interstitial O near the interface of SiO2 on the polar faces of 4H-SiC, 0.4 Å into the amorphous SiO2 from interface 2, the C face, (000-1), of 4H-SiC against SiO2, bonded to 1 C + 1 Si at charge +1, bonded to 3 Si at charge -2 by HSE06 hybrid DFT (remark: one site in one model; shallow levels aren't counted) => stable charge state across the 4H-SiC band gap 0.00 e